With harmonic transition-state theory on rev-vdW-DF2, we obtain for SiH2CH3(ads) → CH3(ads) + SiH2(ads) on Mo/Si-terminated t-MoSi2(110) (remark: this method missed its lab check on barriers) a log10(kf/s⁻¹) at 200 °C of 1.4, a log10(kf/s⁻¹) at 300 °C of 3.4, a log10(kf/s⁻¹) at 400 °C of 4.8 and a log10(k_rev/s⁻¹) at 300 °C, per site at unit coverages of 5.5.
Calculations on an arsenic–tin defect pair (AsSi–SnSi) in alpha-quartz silica (No. 154) (charge 0, spin 1/2, about C1 symmetry, nucleus: O with 1 As at 1.74 Å and 1 Sn at 1.93 Å, 1.74 Å from the atom with the most spin) with HSE06 (remark: this charge is never the stable one) yield a principal component of A(¹⁷O) with the smallest absolute value of -5.94 MHz, a ¹⁷O A-tensor eigenvalue of intermediate magnitude of -6.65 MHz, a principal component of A(¹⁷O) with the largest absolute value of -22.8 MHz and a core-polarization contribution to the ¹⁷O isotropic hyperfine coupling constant of 3.73 MHz.
Calculations on the gas-phase reaction TaCl5 + PH3 → Ta(PH2)Cl4 + HCl with transition-state theory with Eckart tunneling on r2SCAN-D4//ωB97X-D3(BJ) (remark: the same calculation in ωB97M-V missed its lab check on rates) yield a log₁₀ of the second-order rate constant (cm³ molecule⁻¹ s⁻¹) in the infinite-pressure limit at 100 °C of -25.4, a log₁₀ of the second-order rate constant (cm³ molecule⁻¹ s⁻¹) in the infinite-pressure limit at 200 °C of -22.8, a log₁₀ of the second-order rate constant (cm³ molecule⁻¹ s⁻¹) in the infinite-pressure limit at 300 °C of -21.1 and a log₁₀ of the second-order rate constant (cm³ molecule⁻¹ s⁻¹) in the infinite-pressure limit at 400 °C of -19.8.
With PBEsol ΔSCF on r2SCAN+rVV10 geometries, we obtain for a Cl atom (bonded to Zr; one of 2 alike) of intact adsorbed ZrCl4 on β-Si3N4(10-10) (4.5 NH2/nm², 4.5 NH/nm²) (adsorbed at an areal density of 0.76/nm²) (remark: its lab check passed, but had no case like this) a Cl 2p3/2 core ionization energy (relative to the vacuum level of the surface with no adsorbate, calibrated using one experimental peak) of 202.29 eV.
Calculations on gold diffusion via vacancies in zirconium carbide (No. 225) (occupying the C lattice site, associated with a missing C atom) with RPBE on r2SCAN geometries (remark: not checked against measurements) yield a vacancy–solute binding energy, positive for attraction of 0.14 eV.
Calculations on an O vacancy with added H near the interface of monoclinic HfO2(001) on amorphous SiO2 (2.5 Å into the monoclinic HfO2 from interface 1) with HSE06 (remark: one site in one model; a metastable level; the passivant doesn't stay bonded at the defect; a nearby site is lower; a lower state of another sort isn't counted; its depth differs with its charge; this method missed its lab check) yield an Et − EV (+2/+1, m-HfO2) of 2.13 eV.
With HSE06 on r2SCAN geometries, we obtain for an O atom (bonded to 2 In, 1 Ga and 1 Zn; 3.39 Å from the defect) at an O vacancy with one H 2.8 Å away (charge -1; as H on metal; the missing O was bonded to 3 In; the metals nearest to the vacant site are In at 1.9 Å, In at 2.0 Å, In at 2.5 Å, In at 3.1 Å and In at 3.2 Å) in amorphous In-Ga-Zn oxide (In:Ga:Zn = 4:2:3) (remark: such values missed their lab check; a learned potential made the glass; metals trap two of the electrons, and in HSE06 such forms are almost never as stable as charge +1; the sign means little, as η is near 1) a ¹⁷O quadrupolar coupling constant C_Q of 2.25 MHz.
With PBEsol with a finer k-mesh on r2SCAN+rVV10 geometries, we obtain for a short-circuited Mo(110)/wurtzite Al0.67Sc0.33N(0001)/Mo(110) capacitor (8 cation planes thick, ordered alloy with zigzag chains of the rarer cation, bcc Mo strained to fit the film, single domain, with In in place of all the outermost cations at its top interface, at the top electrode) (remark: the same calculation in r2SCAN+rVV10 missed its lab check; an interface reacted; includes any change in the interface's bonding) a change in electron barrier height on polarisation reversal (pointing away from the electrode minus towards it) of 0.33 eV.